Computed values

- ZrO2 (polar orthorhombic, No. 29) doped with Ta on 12.5% of cation sites and N on 6.25% of anion sites, at zero stress, single quasirandom Zr28Ta4O60N4 supercell without domain walls, tensor axes: 1 long axis, 3 along P (P = 0 in fluorite): PBEsol (remark: not checked against measurements) C11 372 GPa, C22 386 GPa, C33 383 GPa, C23 133 GPa, C13 115 GPa, C12 145 GPa
- polar orthorhombic (Pca21) ZrO2 with La on 6.25% of the cation sites and H on 3.12% of the anion sites, stress-free, one quasi-random Zr30La2O62H2 cell, single domain, axis 1 the long one and 3 along the polarization as counted from fluorite: r2SCAN+rVV10 (remark: not checked against measurements) C11 344 GPa, C22 360 GPa, C33 350 GPa, C23 122 GPa, C13 104 GPa, C12 137 GPa
- Ga/Y co-substituted wurtzite AlN with cation-site fractions of 16.7% Ga and 16.7% Y, zero external stress, random alloy modelled by one Al32Ga8Y8N48 SQS, no domain walls: HSE06 (remark: not checked against measurements) C11 309 GPa, C12 138 GPa, C13 116 GPa, C33 291 GPa, C44 93 GPa
- wurtzite AlN with Ca on 8.33% of the cation sites and Si on 8.33% of the cation sites, (0001) film at -2% biaxial strain, one quasi-random Al40Ca4Si4N48 cell, single domain: PBEsol (remark: not checked against measurements) C11 360 GPa, C12 151 GPa, C13 113 GPa, C33 356 GPa, C44 86 GPa
- wurtzite GaN with Dy on 33.3% of the cation sites, stress-free, one quasi-random Ga32Dy16N48 cell, single domain: PBEsol (remark: not checked against measurements) C11 226 GPa, C12 122 GPa, C13 114 GPa, C33 208 GPa, C44 59 GPa
- polar orthorhombic (Pca21) ZrO2 with Y on 12.5% of the cation sites and F on 6.25% of the anion sites, stress-free, one quasi-random Zr28Y4O60F4 cell, single domain, axis 1 the long one and 3 along the polarization as counted from fluorite: HSE06 (remark: not checked against measurements) C11 336 GPa, C22 378 GPa, C33 375 GPa, C23 128 GPa, C13 100 GPa, C12 130 GPa
- w-Ga0.75Sc0.25N:Y with Y at 8.33% of cation sites, zero external stress, random alloy modelled by one Ga32Sc12Y4N48 SQS, no domain walls: r2SCAN+rVV10 (remark: not checked against measurements) C11 270 GPa, C12 143 GPa, C13 120 GPa, C33 225 GPa, C44 74 GPa
- wurtzite AlN with Ge on 12.5% of the cation sites and compensating vacancies on 4.17% of the cation sites, stress-free, one quasi-random Al40Ge6N48 cell, single domain: r2SCAN (remark: not checked against measurements) C11 372 GPa, C12 125 GPa, C13 95 GPa, C33 355 GPa, C44 112 GPa
- vacancy-compensated La-doped Pca2₁ Hf0.5Zr0.5O2, La on 6.25% of cation sites and vacancies on 1.56% of O sites, (111) film, -2% biaxial strain, Hf15Zr15La2O63 SQS cell, single domain, axis 1 = long axis, axis 3 ∥ P (fluorite reference): LDA (remark: not checked against measurements) C11 412 GPa, C22 374 GPa, C33 366 GPa, C23 135 GPa, C13 149 GPa, C12 178 GPa
- B4 AlN with 4.17% P occupancy of the anion site, single-domain configuration, supercell of Al48P2N46, σ_ij = 0 for all components: PBEsol (remark: not checked against measurements) C11 358 GPa, C12 133 GPa, C13 101 GPa, C33 344 GPa, C44 104 GPa
- Zn/Zr co-substituted wurtzite Al0.75Sc0.25N with cation-site fractions of 8.33% Zn and 8.33% Zr, zero external stress, random alloy modelled by one Al28Sc12Zr4Zn4N48 SQS, no domain walls: r2SCAN (remark: not checked against measurements) C11 294 GPa, C12 143 GPa, C13 130 GPa, C33 209 GPa, C44 93 GPa
- w-Al0.75Sc0.25N:Lu with Lu at 12.5% of cation sites, zero external stress, random alloy modelled by one Al30Sc12Lu6N48 SQS, no domain walls: PBEsol (remark: not checked against measurements) C11 276 GPa, C12 148 GPa, C13 130 GPa, C33 178 GPa, C44 96 GPa
- polar orthorhombic (Pca21) HfO2 with Ce on 12.5% of the cation sites, stress-free, one quasi-random Hf28Ce4O64 cell, single domain, axis 1 the long one and 3 along the polarization as counted from fluorite: r2SCAN+rVV10 (remark: not checked against measurements) C11 375 GPa, C22 397 GPa, C33 388 GPa, C23 139 GPa, C13 122 GPa, C12 153 GPa
- Pca2₁ Hf0.5Zr0.5O2 with an uncompensated oxygen-vacancy concentration of 1.56% of the O sublattice, (001) film, 0% biaxial strain, Hf16Zr16O63 SQS cell, single domain, axis 1 = long axis, axis 3 ∥ P (fluorite reference): r2SCAN (remark: not checked against measurements) C11 371 GPa, C22 395 GPa, C33 379 GPa, C23 126 GPa, C13 108 GPa, C12 144 GPa
- wurtzite polymorph of Zn0.67Mg0.33O missing 2.08% of its lattice oxygen with the resulting vacancies uncompensated, zero external stress, random alloy modelled by one Zn32Mg16O47 SQS, no domain walls: PBEsol (remark: not checked against measurements) C11 190 GPa, C12 108 GPa, C13 97 GPa, C33 183 GPa, C44 41 GPa
- w-GaN:Sc with Sc at 25% of cation sites, (0001)-oriented film at +3% biaxial strain, single Ga36Sc12N48 special quasirandom structure, monodomain: LDA (remark: not checked against measurements) C11 271 GPa, C12 117 GPa, C13 112 GPa, C33 207 GPa, C44 91 GPa